DFT results

an Au<sub>5</sub>LaY<sub>4</sub>(110) slab (P4/mmm) (10.0 Å slab) was studied in GGA-PBEsol, where its calculated bandgap energy equals 0.00 eV. Within HSEsol, an AlMo(100) slab (P4/nmm) (4.8 Å slab) is found to have a calculated bandgap energy of 0.00 eV.